transition-state theory on rev-vdW-DF2//r²SCAN+rVV10 run on a-SiO2 slab with 4.1 surface OH per nm², reaction O-H* + ZnEt2 → O-ZnEt* + C2H6 (ZnEt2 = diethylzinc) at a full inhibitor layer of (dimethylamino)trimethylsilane (bound by SiMe3(NMe2) + H* → SiC3H9* + C2H7N; 2.8 per nm²), surface cell area 1.45 nm², p = 10 Pa (remark: not checked against measurements; one patch of a glass that a learned potential made; the slab has a lower form; with estimated vibrations) finished: log10 of the net rate per site in s⁻¹, ignoring competing reactions (150 °C) = -10.1, log10 of the net rate per site in s⁻¹, ignoring competing reactions (250 °C) = -8.5, log10 of the net rate per site in s⁻¹, ignoring competing reactions (350 °C) = -7.4
transition-state theory on r²SCAN+rVV10 run on clean Cu(111) surface, reaction Ru(tmm)(CO)3 → Ru(tmm)(CO)2* + CO* (Ru(tmm)(CO)3 = tricarbonyl(trimethylenemethane)ruthenium) at a full inhibitor layer of acetylacetone (enol) (bound by Hacac → C5H7O2* + ½ H2; 2.7 per nm²), less one molecule per cell,, surface cell area 1.48 nm², p = 10 Pa (remark: not checked against measurements; an unconfirmed saddle; the inhibitors move aside, over an unknown barrier; the product can fall back, so it assumes a further step that takes 1 s; with estimated vibrations) finished: log10 of the net rate per site in s⁻¹, ignoring competing reactions (150 °C) = 3.7, log10 of the net rate per site in s⁻¹, ignoring competing reactions (250 °C) = 0.8, log10 of the net rate per site in s⁻¹, ignoring competing reactions (350 °C) = -1.4
transition-state theory on rev-vdW-DF2//r²SCAN+rVV10 run on a-Si3N4 with 4.3 NH2/nm² and 4.3 NH/nm², reaction N-H* + TiBr4 → N-TiBr3* + HBr, surface cell area 1.16 nm², p = 10 Pa (remark: this method missed its lab check on sticking probabilities; includes a surface proton's move; its edge-sharing tetrahedra may be unusually reactive; one patch of a glass that a learned potential made; the adsorbed by-product has given its proton to another atom; the saddle may be that of another motion; the slab has a lower form) finished: log10 of the net rate per site in s⁻¹, ignoring competing reactions (150 °C) = 1.2, log10 of the net rate per site in s⁻¹, ignoring competing reactions (250 °C) = 3.1, log10 of the net rate per site in s⁻¹, ignoring competing reactions (350 °C) = 2.8, log10 of the net rate per site in s⁻¹, ignoring competing reactions (450 °C) = 2.4
transition-state theory on r²SCAN+rVV10 run on clean W(110) surface, reaction HfCp(NMe2)3 → Hf(C5H5)(NMe2)2* + NMe2* (HfCp(NMe2)3 = (cyclopentadienyl)tris(dimethylamido)hafnium) at a full inhibitor layer of butylamine (bound by BuNH2 → C4H10N* + ½ H2; 6.1 per nm²), surface cell area 1.48 nm², p = 10 Pa (remark: not checked against measurements; a surface atom is drawn up, over an unknown barrier; from a constrained structure, not a true saddle; the final products' energy is unknown; with estimated vibrations) finished: log10 of the net rate per site in s⁻¹, ignoring competing reactions (150 °C) = -126.2, log10 of the net rate per site in s⁻¹, ignoring competing reactions (250 °C) = -103.4, log10 of the net rate per site in s⁻¹, ignoring competing reactions (350 °C) = -88.0
transition-state theory on r²SCAN+rVV10 run on a-Al2O3 slab with 7.2 surface OH per nm², reaction WF6 → WF5* + F* at a full inhibitor layer of aniline (bound by aniline + OH* → C6H6N* + H2O; 4.5 per nm²), less one molecule per cell,, surface cell area 1.11 nm², p = 10 Pa (remark: not checked against measurements; an unconfirmed saddle; one patch of a glass that a learned potential made; the product can fall back, so it assumes a further step that takes 1 s; the slab has a lower form; with estimated vibrations) finished: log10 of the net rate per site in s⁻¹, ignoring competing reactions (250 °C) = -10.0, log10 of the net rate per site in s⁻¹, ignoring competing reactions (400 °C) = -10.4, log10 of the net rate per site in s⁻¹, ignoring competing reactions (550 °C) = -10.9
transition-state theory on optB88-vdW//r²SCAN+rVV10 run on clean Ru(0001) surface, reaction C2H5S* + H2 → EtSH + H* at a full inhibitor layer of ethanethiol (bound by EtSH → C2H5S* + ½ H2; 6.3 per nm²), surface cell area 1.57 nm², p = 10 Pa (remark: r2SCAN+rVV10 missed its lab check on layers' densities and losses; a lower path may exist; the loss may only thin the layer) finished: log10 of the net rate per site in s⁻¹, ignoring competing reactions (150 °C) = -6.5, log10 of the net rate per site in s⁻¹, ignoring competing reactions (250 °C) = -4.6, log10 of the net rate per site in s⁻¹, ignoring competing reactions (350 °C) = -3.3, log10 of the net rate per site in s⁻¹, ignoring competing reactions (450 °C) = -2.3
transition-state theory on HSE06-D3(BJ)//r²SCAN+rVV10 run on a-HfO2 slab with 6.7 surface OH per nm², reaction [C5H9O2]* + Hf(NMe2)4 → NMe2* + [C5H9O2]Hf(NMe2)3* (Hf(NMe2)4 = tetrakis(dimethylamido)hafnium) at a full inhibitor layer of pivalic acid (bound by tBuCOOH + OH* → C5H9O2* + H2O; 3.3 per nm²), less one molecule per cell,, surface cell area 1.19 nm², p = 10 Pa (remark: not checked against measurements; from a constrained structure, not a true saddle; in the adsorbed product the ligand only bridges to the surface; one patch of a glass that a learned potential made; the product can fall back, so it assumes a further step that takes 1 s; with estimated vibrations) finished: log10 of the net rate per site in s⁻¹, ignoring competing reactions (150 °C) = -16.3, log10 of the net rate per site in s⁻¹, ignoring competing reactions (250 °C) = -17.2, log10 of the net rate per site in s⁻¹, ignoring competing reactions (350 °C) = -17.8
transition-state theory on rev-vdW-DF2//r²SCAN+rVV10 run on bare TiN(100), reaction [C5HF6O2]* + Ru(tmm)(CO)3 → [C5HF6O2]Ru(tmm)(CO)2* + CO (Ru(tmm)(CO)3 = tricarbonyl(trimethylenemethane)ruthenium) at a full inhibitor layer of hexafluoroacetylacetone (enol) (bound by Hhfac → C5HO2F6* + ½ H2; 2.8 per nm²), 1.78 nm² cell, gas at 10 Pa (remark: not checked against measurements; from a constrained structure, not a true saddle; its electronic state is in doubt; the final products' energy is unknown; with estimated vibrations) finished: log10 of the net rate per site in s⁻¹, ignoring competing reactions (150 °C) = -71.5, log10 of the net rate per site in s⁻¹, ignoring competing reactions (250 °C) = -58.3, log10 of the net rate per site in s⁻¹, ignoring competing reactions (350 °C) = -49.3